Computed values

free-standing Hf0.5Zr0.5O2 slab (parent phase: monoclinic P21/c, orientation: (111), cation layers: 5), ordered in alternate Hf and Zr planes, both in-plane lattice constants strained by -3%, zero adsorbate coverage
functional: one-shot HSE06 on r²SCAN+rVV10 orbitals and geometries
remark: not checked against measurements; the k-mesh can miss a band edge
ionization energy (IE) on the side with the higher vacuum energy: 8.07 eV
ionization energy of the surface with the lower vacuum level: 8.03 eV
electron affinity (E_vac − EC), higher-E_vac face: 2.26 eV
χ (surface with lower E_vac): 2.22 eV
computed bandgap (counting any surface states): 5.81 eV